First-principles data

According to r²SCAN, K2TaNbO6 (#25) (remark: doubtful: it includes the strain energy of another functional's geometry) has a formation energy from the elements of -2.9 eV atom⁻¹.